First-principles data

| Crystal | Space group | System | Theory | Remark | Result |
|---|---|---|---|---|---|
| TiAs$_2$ | Pnnm | r2SCAN structure, axes c < a < b | r2SCAN with spin–orbit coupling | - | ρ₀λ product along a (constant mean free path approximation) 117 ×10⁻¹⁶ Ω m²; b-axis ρ₀λ figure of merit in the constant-mean-free-path approximation 43.4 ×10⁻¹⁶ Ω m²; ρ₀λ product along c (constant mean free path approximation) 59.1 ×10⁻¹⁶ Ω m²; ρλ product (constant mean free path, from the direction-averaged conductivity) 61.8 ×10⁻¹⁶ Ω m² |
| CaNi$_2$Ge$_2$ | I4/mmm | - | TASK | not checked against measurements | ρ₀λ product along a (constant mean free path approximation) 9.02 ×10⁻¹⁶ Ω m²; ρ₀λ product along c (constant mean free path approximation) 12.3 ×10⁻¹⁶ Ω m²; direction-averaged ρ₀λ product (constant mean free path approximation) 9.90 ×10⁻¹⁶ Ω m² |